DFT results

clean (110) surface of tungsten, surface W atom (bonded to 10 W, and to 2 C of the adsorbate; 0.1 Å above the adsorbate-free surface's top heavy atom; one of 2 alike) beside the adsorbed product of the step RuCp2 → Ru(C5H5)* + C5H5*, surface coverage 0.88 nm⁻² / r²SCAN ΔSCF on r²SCAN+rVV10 geometries (remark: its lab check passed, but had no case like this; the product may have lower forms) / binding energy E$_b$ of the tungsten 4f7/2 level with respect to the Fermi energy after calibration to one experimental line: 31.29 eV / binding energy offset of the tungsten 4f7/2 photoemission peak from the substrate's own peak: -0.10 eV / initial-state contribution to the W 4f7/2 core-level shift relative to the substrate peak: -0.02 eV / final-state contribution to the W 4f7/2 core-level shift relative to the substrate peak: -0.08 eV